Calculated properties

Calculations on Fm-3m Rb2PtCl6(100) on Ia-3 Sc2O3(100) with r2SCAN+rVV10 yield a W_sep of 0.74 J/m², a smallest cross-interface atomic separation of 2.56 Å and an interfacial dipole of -1.13 eV.
With r2SCAN with HSE06 band edges, we obtain for a TiZn3/6H-SiC (0001) Schottky contact (remark: this method failed its lab check) an electron Schottky barrier of 0.79 eV and a hole Schottky barrier of 2.12 eV.
Calculations on substitutional Se on the Si site at the C49-TiSi2(010)/Si(001) interface (0.84×10¹⁴ per cm²) with r²SCAN (remark: the contact is strongly strained; the reference site may not be converged; an idealized interface; this method failed its lab check) yield a dopant segregation energy (interface minus Si bulk) of -2.91 eV and a difference in dopant formation energy, interface minus bulk C49-TiSi2 of -2.62 eV.
Calculations on Pb(001) on Mo2C(111) (ζ-Fe2N structure) with r2SCAN+rVV10 yield a W_sep of 2.08 J/m², a work of adhesion (lesser of the work of separation and twice the metal surface energy) of 0.93 J/m², a Young–Dupré contact angle of 0 deg and a metal–substrate distance of 1.39 Å.
Calculations on a film of fluorite-type NiSi2 (111) on monoclinic LaVO4 (001) with r2SCAN+rVV10 yield a smallest cross-interface atomic separation of 1.68 Å and an interfacial dipole of 0.54 eV.
With r²SCAN, we obtain for a crystalline TaTiN2 gate on a-HfSiO4, interfacial oxygen 2 nm⁻² (remark: a learned potential made the glass) a vacuum work function of the electrode cleaved from the insulator of 4.455 eV and a rigid work of separation of 1.994 J/m².
With r²SCAN, we obtain for a crystalline Hf3AlN4 gate on a-HfSiO4, interfacial oxygen 2 nm⁻² (remark: a learned potential made the glass) a vacuum work function of the electrode cleaved from the insulator of 4.311 eV and a rigid work of separation of 3.351 J/m².
In the lab, the interface of GaAs with AlAs shows a conduction band offset of 0.29 eV (AlAs's edge is the higher, 300 K). With r2SCAN+rVV10 with HSE06 band edges, we obtain for cubic AlAs (100) grown on cubic GaAs (100), fit 2 (remark: this method missed its lab check) a conduction band lineup (AlAs measured from GaAs) of 0.06 eV.